Computed values

| Compound | Space group | Theory | Remark | Result |
|---|---|---|---|---|
| Li₂In₂GeS₆ | Cc | r²SCAN | signs depend on the cell's orientation | electronic contribution to the electro-optic coefficient r11 -0.95 pm/V; electronic contribution to the electro-optic coefficient r53 0.80 pm/V; electronic contribution to the electro-optic coefficient r31 0.75 pm/V; electronic contribution to the electro-optic coefficient r33 0.86 pm/V; electronic contribution to the electro-optic coefficient r51 -0.29 pm/V; electronic contribution to the electro-optic coefficient r23 -0.45 pm/V |
| Mg3MoN4 | Pmn21 | r²SCAN | signs depend on the cell's orientation | electronic contribution to the electro-optic coefficient r13 -0.80 pm/V; electronic contribution to the electro-optic coefficient r51 -0.78 pm/V; electronic contribution to the electro-optic coefficient r42 -0.76 pm/V; electronic contribution to the electro-optic coefficient r23 -0.82 pm/V; electronic contribution to the electro-optic coefficient r33 0.44 pm/V |
| Cu₂ZnSiTeS₃ | Cm | r²SCAN | signs depend on the cell's orientation | electronic contribution to the electro-optic coefficient r51 -1.41 pm/V; electronic contribution to the electro-optic coefficient r13 -1.47 pm/V; electronic contribution to the electro-optic coefficient r53 -0.73 pm/V; electronic contribution to the electro-optic coefficient r33 -1.04 pm/V; electronic contribution to the electro-optic coefficient r31 -0.69 pm/V; electronic contribution to the electro-optic coefficient r11 -0.24 pm/V |
| zinc-blende indium monophosphide | - | r²SCAN and r²SCAN+rVV10 | signs depend on the cell's orientation | electronic contribution to the electro-optic coefficient r41 -3.18 pm/V |
| Li4Ga3Si3O12Cl | P-43n | r²SCAN | signs depend on the cell's orientation | electronic contribution to the electro-optic coefficient r41 -0.41 pm/V |
| LiSiON | Pca2₁ | r²SCAN | signs depend on the cell's orientation | electronic contribution to the electro-optic coefficient r33 -0.11 pm/V; electronic contribution to the electro-optic coefficient r51 -0.09 pm/V; electronic contribution to the electro-optic coefficient r42 -0.11 pm/V; electronic contribution to the electro-optic coefficient r13 -0.09 pm/V; electronic contribution to the electro-optic coefficient r23 -0.13 pm/V |
| tribarium silicate (Ba₃SiO₅) | P4̄3m | r²SCAN | signs depend on the cell's orientation | electronic contribution to the electro-optic coefficient r41 -1.87 pm/V |
| Zr2RuPdSb2 | I-42d | r²SCAN | signs depend on the cell's orientation | electronic contribution to the electro-optic coefficient r63 -0.55 pm/V; electronic contribution to the electro-optic coefficient r41 -0.55 pm/V |
| Zn₅SeS₄ | I4̄m2 | r²SCAN | signs depend on the cell's orientation | electronic contribution to the electro-optic coefficient r13 1.49 pm/V; electronic contribution to the electro-optic coefficient r51 1.49 pm/V |
| Cu2InAlS4 | I-42m | r²SCAN | signs depend on the cell's orientation | electronic contribution to the electro-optic coefficient r41 -0.49 pm/V; electronic contribution to the electro-optic coefficient r63 -0.50 pm/V |
| BaSrCu2Se2F2 | P4mm | r²SCAN | signs depend on the cell's orientation | electronic contribution to the electro-optic coefficient r13 0.59 pm/V; electronic contribution to the electro-optic coefficient r33 0.02 pm/V; electronic contribution to the electro-optic coefficient r51 0.85 pm/V |
| Hf₂ZrNi₄Sb₄ | I4̄2m | r²SCAN | signs depend on the cell's orientation | electronic contribution to the electro-optic coefficient r41 1.59 pm/V; electronic contribution to the electro-optic coefficient r63 1.55 pm/V |